First-principles data

amorphous form of InGaZnO4, O atom (bonded to 3 In and 1 Zn; 3.66 Å from the defect) at interstitial H (charge +1; as a hydroxyl; nearest metals Zn at 2.2 Å, Ga at 2.3 Å, In at 2.4 Å, In at 2.6 Å and Zn at 2.7 Å); r²SCAN (remark: not checked against measurements; a learned potential made the glass; without the cell's charged background, about 0.2 eV higher per unit of positive charge; with the core hole its sign may differ); initial-state O 1s core-level binding energy shift relative to the O average in the defect-free film 0.18 eV; O 1s binding energy shift in the initial-state approximation, relative to the same atom without the defect 0.09 eV
amorphous Ga2O3, O atom (bonded to 3 Ga; 3.53 Å from the defect) at interstitial H (charge -1; as H on metal; nearest metals Ga at 1.6 Å, Ga at 2.0 Å, Ga at 2.7 Å, Ga at 2.8 Å and Ga at 3.2 Å); r²SCAN (remark: not checked against measurements; a learned potential made the glass; usually not the lowest form at this charge; without the cell's charged background, about 0.2 eV higher per unit of positive charge; with the core hole its sign may differ); initial-state O 1s core-level binding energy shift relative to the O average in the defect-free film -0.35 eV; O 1s binding energy shift in the initial-state approximation, relative to the same atom without the defect -0.20 eV